RPBE on rescaled PBEsol geometries run on Ni in Fm-3m, solute Cd on the (111) surface, unreconstructed, with the B step (close-packed, with a triangular microfacet), on the vicinal (332) surface with terraces 11.3 Å wide, one Cd per 7.3 Å of step, with Cd as an adatom on the terrace, in an hcp hollow finished: magnetic moment on the Cd atom = 0.0 μ_B